DFT results

Calculations on Mg4As2O9 (P-3c1) (-1.2% biaxial strain in the (0001) plane) with PBE (remark: doubtful) yield a hole effective mass (harmonic mean over directions) of 3.110 m_0.
With PET-MAD-S 1.6 (machine-learned potential), we obtain for Al2NP (P3m1) (under biaxial strain of -1.2% in the (10-10) plane) a lowest optical-branch frequency at the BZ center (negative for an imaginary mode) of 169.6 1/cm.
With PBE, we obtain for AlCuGd (P63/mmc) a net magnetization of 2.45 μB/atom. As measured, AlCuGd (Fe2P type, P-62m) has a saturation moment per atom of 2.33 μB (printed per rare-earth atom).
With BLYP, we obtain for O4RuV (Cmmm) a density of states within about 0.2 eV of the Fermi energy of 0.713 states/eV per atom.
With PBE, we obtain for HfO6RuSn2 (C2/m) a ΔEf of -1.70 eV atom⁻¹.
With PBEsol, we obtain for ordered Cd0.25Zn0.75Se0.75Te0.25 (Cm) (under uniaxial strain of -3.6% in the [010] direction) a maximum first-shell Se–neighbour separation r_max of 2.597 Å and an average transverse strain of 1.079 %.
Calculations on MnSnTi2 (Fm-3m) with PBEsol (remark: doubtful) yield a ΔEf of -0.14 eV atom⁻¹.
With vdW-DF-C09, we obtain for MgTiSe3 (P4mm) a mean atomic volume of 27.1 Å^3/atom.